PBE run on sodium tetrathiostannate (Na₄SnS₄) [P4̄2₁c], (0 0 1) face, 3.5 Å thick layer finished: average distance from each atom to its closest neighbor = 2.586 Å, vertical distance between the film's topmost and bottommost nuclei = 2.171 Å, shortest nearest-neighbor distance = 2.467 Å
PBE run on ruthenium aluminide (RuAl), film, in (110) orientation,, t ≈ 8 Å, outermost Al atoms replaced with Si finished: average distance from each atom to its closest neighbor = 2.525 Å, vertical distance between the top and bottom atoms = 6.342 Å, distance from a substituent to the closest unsubstituted atom of the slab = 2.472 Å
PBEsol run on Ga2AlPAs2 [Imm2], (010) surface, 17.8 Å film finished: average distance from each atom to its closest neighbor = 2.386 Å, vertical distance between the film's topmost and bottommost nuclei = 16.28 Å, shortest nearest-neighbor distance = 2.329 Å
PBE run on AlBiInSb [R3m], (112̄0) face, 6.9 Å thick layer finished: average distance from each atom to its closest neighbor = 2.754 Å, vertical distance between the film's topmost and bottommost nuclei = 5.216 Å, shortest nearest-neighbor distance = 2.671 Å